compound  system  theory  C_Q(⁷⁵As) [MHz]  spin-up minus spin-down electron count in the atom's Voronoi cell [electrons]
ZB GaAs  B substitutional on Ga neighboring As on the Ga site, charge +1, spin 1/2, about Cs symmetry, nucleus: As with 1 B at 2.13 Å, 2 Ga at 2.51 Å and 1 As at 2.65 Å, with the most spin  PBEsol on HSE06 geometries  93.4  0.213